HCOO on the (111) surface of rhodium precovered with 6.0 CO species per nm², simulation cell of 1.01 nm² in the surface plane; rev-vdW-DF2; shortest bond from adsorbate O to surface Rh: 2.07 Å; O-C bond length within the adsorbate: 1.27 Å; C-H bond length within the adsorbate: 1.10 Å